Simulation summary

* β-Si3N4(0001) with 6.0 NH2/nm² and 6.0 NH/nm², band of the antisymmetric N-H stretch of weakly hydrogen-bonded NH2 bonded to Hf and Si (the higher in wavenumber of 2 such; one mode per cell) at the reacting site after the step N-H* + N-HfCl3* → (N)2HfCl2* + HCl (earlier: HfCl4 binds at N-H and loses Cl as HCl), simulation cell of 1.5 nm²: rev-vdW-DF2 (remark: such values missed their lab check in r2SCAN+rVV10; the product may have lower forms) harmonic vibrational wavenumber ν̃ 3434 cm-1
* magnesia, Ag replacing Mg (AgMg), charge +1, spin 1, about Oh symmetry, nucleus: Mg with 6 O at 2.06 to 2.11 Å, 4.25 Å from the atom with the most spin, mean of 6 alike: PBEsol on HSE06 geometries ²⁵Mg quadrupolar coupling constant CQ 0.93 MHz, net spin within the atom's Voronoi cell 0.009 electrons
* reaction Ni(CH2CHCH2)Cp(g) + SiCl4(g) + 3 H2(g) → NiSi(s) + CpH(g) + CH3CHCH2(g) + 4 HCl(g): optB88-vdW//rev-vdW-DF2 (remark: this method missed its lab check, putting depositions too far uphill) ΔE_rxn (electronic) 1.20 eV, reaction free energy at 200 °C with each gas at 1 bar 0.37 eV, reaction free energy at 300 °C with each gas at 1 bar 0.17 eV, reaction free energy at 400 °C with each gas at 1 bar -0.03 eV
* α-cristobalite SiO2(101) with 4.9 single silanols per nm², band of the O-H stretch of weakly hydrogen-bonded OH bonded to Si (the lower in wavenumber of 2 such; 2 modes per cell) at the reacting site before the step O-H* + MoCl5 → O-MoCl4* + HCl, 1.6 nm² cell: GGA-PBEsol bond length averaged over the stretching bonds 0.985 Å
* indium interstitial in amorphous La2O3, for q = 0, averaged over cells with only the lowest-energy site of each counted: r²SCAN (remark: not checked against measurements; a learned potential made the glass; the glass settled further in some cells; charge or spin leaves the guest in some cells) dissolution energy relative to bulk In 0.53 eV, solution energy relative to an isolated In atom -1.86 eV
* gallium(III) nitride, defect pair of P replacing N and P replacing N (PN–PN), charge +1, spin 1/2, about Cs symmetry, nucleus: P with 4 Ga at 2.23 to 2.29 Å, part of the defect and with the most spin, mean of 2 alike: PBEsol on HSE06 geometries (remark: this charge is never the stable one; the isotropic part lacks core polarization; in a test radical the isotropic part was over 25% off the all-electron value) isotropic ³¹P hyperfine coupling constant 136 MHz, axial hyperfine parameter b of phosphorus-31 (with A∥ = a + 2b) 101 MHz
* Co(tmeda)Cl2 adsorbed on Co/Si-terminated CoSi2(110), tmeda: tetramethylethylenediamine: r2SCAN+rVV10//rev-vdW-DF2 (remark: the same calculation in rev-vdW-DF2 missed its lab check; some starts fell apart, so it may be short-lived) ΔE_ads (negative for stable adsorption) -1.88 eV, E_f [Co(s)/CH4(g)/NH3(g)/HCl(g)/H2(g) references] 3.12 eV
* an extra Sc atom in hydrogenated amorphous silicon nitride (SiN:H) with 20% H, mean over cells' lowest sites: HSE06 on r2SCAN geometries (remark: not checked against measurements; the glass is a bond-switching model; the guest binds to a flaw of the glass in some cells) (3+/+) level relative to the valence band maximum 1.43 eV, (+/0) level relative to the valence band maximum 3.66 eV
* trivanadium silicide (Pm-3n, #223), V randomly substituted for Si, concentration 25% on the silicon sublattice, 6.2 per 100 sites overall: LDA on PBEsol geometries Fermi-level DOS per atom 1.3 states/(eV atom)
* silicon, defect pair of substitutional Zn and substitutional S (ZnSi–SSi), spin magnetic moments of 1 and 0 μB in charge states +1 and 0, respectively: HISS (remark: such barriers missed their lab check, and real ones can be far lower) Marcus barrier for conduction-band electron capture by the +1 charge state 1.69 eV, classical activation energy for hole capture at charge 0, from the CC diagram 0.00 eV, Marcus-theory energy barrier to hole capture, initial charge 0 0.00 eV
* an O vacancy with added 2 H near the interface of Al2O3 on In0.5Ga0.5As(110), 0.3 Å into the amorphous Al2O3 from interface 1, the upper (110) face of In0.5Ga0.5As against Al2O3: HISS (remark: one site in one model; one charge is only metastable; the same calculation in HSE06 missed its lab check) E(+1/0) − EV, with EV of In0.5Ga0.5As -0.04 eV
* diplatinum silicide (I4/mmm, #139), suspended (112)-oriented film, 0.2 nm in thickness,, 1 monolayer, 300 K, transport along [11-1]: PBEsol + non-self-consistent spin-orbit coupling on rescaled r2SCAN geometries (remark: not checked against measurements) Sharvin conductance per unit width 2.66 G₀/nm, ballistic conductance per unit area 1.02 ×10¹⁵ S/m², bulk-normalized ballistic conductance per area 1.34, conductivity relative to bulk at the same constant relaxation time 1.03
* (2×2)-O_fcc/Ir(111) at θ_O = 0.25, surface O atom (bonded to Ir, and to Si of the adsorbate; 0.8 Å above the adsorbate-free surface's top heavy atom) beside intact adsorbed SiCl2, θ = 0.98 nm⁻²: r2SCAN on r2SCAN+rVV10 geometries (remark: a bond of the surface opens) Bader atomic charge q(O) in the electronic ground state -1.27 e, Bader charge on O in the core-hole state, including the charge of the hole -0.83 e
* *Si2H6 → *SiH3SiH2 + *H on Mo5Si3(110) (Si-terminated): harmonic transition-state theory on r2SCAN+rVV10//rev-vdW-DF2 (remark: the same calculation in rev-vdW-DF2 missed its lab check on barriers; it probably has a faster way to split; no saddle, as the path falls straight to the products; a reactant or product has no intact minimum) common logarithm of the rate constant of the back reaction in s⁻¹ per site, at 300 °C and unit coverages 6.3
* wurtzite CdS, space group P6₃mc (No. 186), doped with Al at 1.39% of the Cd sites (2.8×10^20 cm^-3), neutral dopants in a periodic supercell, undoped r2SCAN+rVV10 lattice parameters: r²SCAN (remark: not checked against measurements) ⟨Δa/a⟩ expected on full cell relaxation -0.037 %, (c − c₀)/c₀ expected on cell optimisation 0.038 %, lattice strain perpendicular to the c axis upon cell relaxation -0.074 %, ratio of linear lattice strain to dopant concentration, ε/N -1.33 Å3, calculated shift in band-gap energy when only the dopants' lattice strain is included 0.001 eV
* α-Al2O3 (R-3c), Ir on Al's site, charge -3, spin 1/2, about C1 symmetry, nucleus: Al with 3 O at 1.79 to 1.81 Å, 2.34 Å from the atom with the most spin: r2SCAN on HSE06 geometries (remark: this charge is never the stable one; the isotropic part lacks core polarization) a_iso(²⁷Al) -12.9 MHz, ²⁷Al dipolar hyperfine coupling b (A∥ = a_iso + 2b) 0.50 MHz
* SiO2/Si3N4, Si atom (bonded to 3 N at 1.76 to 1.78 Å; 1.8 Å from the defect's centre; 6.5 Å into the amorphous Si3N4 from the interface) at an N vacancy (charge -3; 6.2 Å into the amorphous Si3N4 from the interface) in a stack: HSE06 ΔSCF (remark: atoms' shifts narrowly missed their lab check; one small model of the interface; not converged with the cell's size; the frozen core made Si's shifts 12% too large in test molecules) core-level shift (CLS) of Si 2p from its mean binding energy inside the pristine (defect-free) amorphous Si3N4 -2.81 eV
* a-In2O3 with interstitial Cl, at a site where it relaxes in charge state -1 to a chloride ion with Cl–In bond lengths of 2.62, 2.68 and 2.88 Å, Fermi level at the CBM, relative to ½Cl2: DD-PBE0 (remark: a learned potential made the glass; not checked against measurements; one site in one model; a lower form exists; includes a lasting rearrangement of the glass) E^f (q = -1) -0.35 eV
* OH-bearing amorphous InGaZnO4 in reconstructed form, with OH exchanged for F at 3.4 per nm², recoil ejection of InF from the surface, kick along the outward surface normal applied to InF as a unit, 4 In-O and 1 In-F surface bonds, In 1.99 Å beneath the topmost atom, 1.16 nm² supercell, T = 0 K: r2SCAN+rVV10 on r2SCAN geometries (remark: not checked against measurements; a learned potential made the glass) energy required to fully detach neutral InF without re-optimisation of either fragment 8.53 eV
* CH3OH adsorbed on Ru(0001) precovered with 2.0 CH2CHCHCH2 per nm², 1.02 nm² cell: r2SCAN+rVV10//rev-vdW-DF2 (remark: the same calculation in rev-vdW-DF2 missed its lab check on clean surfaces) ΔE_ads (negative for stable adsorption) -0.70 eV
* Al(CH3)ClI* → Al(CH3)Cl* + I* on Al/Cu-terminated θ-CuAl2(101): harmonic transition-state theory on optB88-vdW//rev-vdW-DF2 (remark: the same calculation in rev-vdW-DF2 missed its lab check on barriers) log10 kf(200 °C) in s⁻¹ 11.0, log10 kf(300 °C) in s⁻¹ 11.3, log10 kf(400 °C) in s⁻¹ 11.5, common logarithm of the rate constant of the back reaction in s⁻¹ per site, at 300 °C and unit coverages 10.3, log10 γ at 300 °C, γ = reaction probability per gas-surface collision 0.0
* SiO2 on Si0.5Ge0.5(001) coherently strained to Si, Si dangling bond (backed by two Si and one Ge, a model of the Pb1 centre) near the interface, 1.0 Å into the Si0.5Ge0.5 from interface 1, total charge 0, reaction: Si• + HCl → Si-Cl + H: r²SCAN (remark: one path at one site in one model; not checked against measurements) EFS − EIS 1.33 eV
* m-hafnium dioxide, defect pair of W replacing Hf and Sn replacing Hf (WHf–SnHf), charge -1, spin 1/2, about C1 symmetry, nucleus: Hf with 7 O at 2.05 to 2.24 Å, 3.4 Å from the atom with the most spin: PBEsol on HSE06 geometries (remark: hardly checked against measurements for such a metal; this charge is never the stable one; may be spin-contaminated; the isotropic part lacks core polarization) isotropic component of the ¹⁷⁷Hf hyperfine tensor 17.2 MHz, axial part (A∥ − A_iso)/2 of the ¹⁷⁷Hf hyperfine tensor 0.55 MHz
* an extra C atom in amorphous Ta4N5, mean over cells, without zero-point energy: PBEsol on rescaled r2SCAN geometries (remark: not checked against measurements; a most stable site has a host atom moved to another place, and a lower one may have been missed; an unconverged hop may be higher; a cell of the glass isn't fully settled; the settled glass's own saddles weren't calculated, which makes the barrier unsure; for H in metallic glasses such barriers are mostly above the measured ones; a learned potential made the glass) diffusion barrier 3.80 eV